Computed values

ζ-Fe2N-type CV2 was studied in TASK, where its density of states within about 0.4 eV of the Fermi level equals 0.538 states/eV per atom.
A (001) film of Fe2Pt (about 11 Å thick) was studied in DFT-r2SCAN, where its density of states within about 0.2 eV of the Fermi level equals 0.796 states/eV per atom, its spin polarisation near the Fermi level equals -62.10 % and its largest spin moment on one atom equals 3.416 μB.